- Hf2Ta3Nb2C7 in R-3m: PBEsol bulk modulus B 309 GPa
- Ni3Pt5Fe2 in C2/m: PET-OMat-S (machine-learned potential) bulk modulus B 203 GPa
- PdScLiGe in F-43m: PBEsol bulk modulus B 110 GPa
- TlLi2AsS4 in I-42m: r²SCAN bulk modulus B 31 GPa